Calculated properties

amorphous InGaZnO4, O atom (bonded to 3 In; 2.92 Å from the defect) at interstitial H (charge +1; as a hydroxyl; nearest metals Ga at 2.5 Å, In at 2.7 Å, In at 2.8 Å, Ga at 3.1 Å and In at 3.1 Å); DFT-r2SCAN (remark: such values missed their lab check; a learned potential made the glass); NQCC C_Q for ¹⁷O: 5.46 MHz; quadrupole asymmetry parameter η: 0.78